{"compound": "BaCaPt8B2", "space_group": "P6/mmm", "method": "r2SCAN", "density of states at the Fermi energy [per eV per atom]": 0.43}